{"compound": "bare NiSi(010), in the setting Pnma, whose b is the shortest axis versus amorphous SiO2 with 4.1 OH per nm²", "system": "initial uptake of MoCl5 after the inhibitor (dimethylamino)trimethylsilane (100 Pa; a layer with a one-molecule gap in each cell wherever it stays, which leaves NiSi(010) with none), precursor at 10 Pa", "method": "transition-state theory on r2SCAN+rVV10 (no better than guessing on published processes)", "remark": "this method missed its lab check on sticking probabilities; first steps on ideal surfaces, not a film's selectivity; one patch of a glass that a learned potential made; the slab has a lower form; this approach missed its lab check on selectivity; uptake on NiSi(010) may be too high", "decimal log of the ratio of uptake rates on NiSi(010) and on SiO2 at 250 °C": 6.2}